First-principles data

Task: estimate the r2SCAN+rVV10 result for NiNb₇S₁₆ (nickel niobium sulfide) (P2₁/m).
Answer: formation energy -1.08 eV per atom

Q: What does r2SCAN+rVV10 give for Rb2LaSb4O12F (C2/m)?
A: The formation energy is -2.07 eV per atom.

Q: What does r2SCAN meta-GGA give for LiTcO₄ (lithium technetium oxide) (Cmcm)?
A: The formation energy is -1.79 eV per atom.

Q: What does r2SCAN meta-GGA give for Ba₃Ge₂S₂ (P2/c)?
A: The formation energy is -1.54 eV per atom.

Task: estimate the r2SCAN+rVV10 result for NdNiB (neodymium nickel boride) (P4/nmm).
Answer: formation energy -0.40 eV per atom

Task: estimate the r2SCAN meta-GGA result for Zn₇Si₃O₁₂Te (P4̄3n).
Answer: formation energy -2.11 eV per atom

Task: estimate the HSE06 hybrid DFT result for Ti₃O₁₁As₂ (C2/c).
Answer: formation energy -2.32 eV per atom

Task: estimate the r2SCAN-L result for V₅N₆ (vanadium nitride) (P6₃/mcm).
Answer: formation energy -1.13 eV per atom